Ba<sub>10</sub>HgPtV<sub>6</sub>O<sub>24</sub> [P-3] by r²SCAN+U -> cell volume per atom 18.1 A^3/atom